Os4Ni2Sc3 in Cmcm
functional: r2SCAN, quasi-harmonic to first order
mean linear thermal expansion at 300 K by r2SCAN: 7.2 10⁻⁶/K
mean linear thermal expansion from 300 to 1000 K by r2SCAN: 7.6 10⁻⁶/K
mean Grüneisen parameter at 300 K by r2SCAN: 1.74
thermal pressure coefficient at 300 K by r2SCAN: 4.44 MPa/K

MnLaAsO6 in P312
functional: r2SCAN, quasi-harmonic to first order
mean linear thermal expansion at 300 K by r2SCAN: 3.9 10⁻⁶/K
mean linear thermal expansion from 300 to 1000 K by r2SCAN: 5.2 10⁻⁶/K
mean Grüneisen parameter at 300 K by r2SCAN: 0.76
thermal pressure coefficient at 300 K by r2SCAN: 1.86 MPa/K